In3GaAlP5 [Imm2, #44], applied [100]–[010] shear of +3.6%
functional: LAK
hole mass (harmonic mean over directions): 0.280 m_e